Calculated properties

| Crystal | Functional | Shortest interfacial contact distance [Å] | Potential step due to the interface dipole [eV] |
|---|---|---|---|
| Pm-3m PdCu3(100) on P4/nmm BiOF(001) | r2SCAN+rVV10 | 2.10 | 0.69 |
| HfGe<sub>2</sub>(021)/BaTi<sub>2</sub>O<sub>5</sub>(001) junction | r2SCAN+rVV10 | 2.02 | 2.56 |